An In atom (with a share of the trapped electrons; neighbours O at 2.13, 2.16, 2.26, 2.34 and 2.47 Å; nearest metal In at 2.96 Å; 3.86 Å from the defect) at an O vacancy holding one H (charge -1; as H on metal; the missing O was bonded to 3 In; nearest metals In at 1.9 Å, In at 2.0 Å, In at 2.2 Å, Zn at 3.0 Å and In at 3.1 Å) in a-InGaZnO4 was studied in DFT (r2SCAN) (remark: such values missed their lab check, which had only other elements; a learned potential made the glass; it may ionize in a larger cell; metals trap two of the electrons, and in HSE06 such forms are almost never as stable as charge +1), where its nuclear quadrupole interaction constant C_Q(¹¹⁵In) equals -229 MHz and its quadrupolar asymmetry parameter η_Q equals 0.65.
Within HSE06 on r²SCAN geometries, an In atom (bonded to 6 O; 2.72 Å from the defect) at interstitial H (charge -1; as H on metal; nearest metals In at 1.8 Å, Zn at 1.9 Å, In at 2.7 Å, Zn at 2.8 Å and Zn at 3.6 Å) in amorphous mixed oxide of indium, gallium and zinc in the atomic proportions 5:1:3 (remark: such values missed their lab check, which had only other elements; a learned potential made the glass; usually not the lowest form at this charge) is found to have a nuclear quadrupole interaction constant C_Q(¹¹⁵In) of -202 MHz.